Computed values

According to r2SCAN meta-GGA, Ba₃Nb₁₀O₂₀ [P2/m] has a width of the hyperbolic energy window of 0.00 eV, a C* of 12, a CIELAB lightness of 61, a CIE a* of 1, a b* of 12 and a lowest of the three principal plasma energies of 1.03 eV.

At the r2SCAN meta-GGA level, AuGa₄ [Ccce] shows a width of the hyperbolic energy window of 0.00 eV, a C* of 1, a CIELAB lightness of 92, a CIE a* of -1, a b* of 0.00 and a lowest of the three principal plasma energies of 6.27 eV.

According to r2SCAN meta-GGA, ThNiSi2 [Cmcm] has a width of the hyperbolic energy window of 0.00 eV, a C* of 4, a CIELAB lightness of 77, a CIE a* of 1, a b* of 4 and a lowest of the three principal plasma energies of 3.06 eV.

At the r²SCAN+rVV10 level, Zr₂InN MAX phase shows a width of the hyperbolic energy window of 0.00 eV, a C* of 3, a CIELAB lightness of 79, a CIE a* of -3, a b* of 1 and a lowest of the three principal plasma energies of 3.62 eV.

At the r2SCAN meta-GGA level, Li2Mg2HgCd5 [R-3m] shows a width of the hyperbolic energy window of 0.00 eV, a C* of 3, a CIELAB lightness of 94, a CIE a* of -2, a b* of 3 and a lowest of the three principal plasma energies of 6.34 eV.

According to r²SCAN+rVV10, Zr₂CH₂ [P3̄m1] has a width of the hyperbolic energy window of 0.00 eV, a C* of 6, a CIELAB lightness of 76, a CIE a* of 0.00, a b* of 6 and a lowest of the three principal plasma energies of 4.29 eV.

At the r2SCAN meta-GGA level, Ba₂Ca₂Hg [I4/mmm] shows a width of the hyperbolic energy window of 0.00 eV, a C* of 12, a CIELAB lightness of 80, a CIE a* of 12, a b* of -3 and a lowest of the three principal plasma energies of 2.37 eV.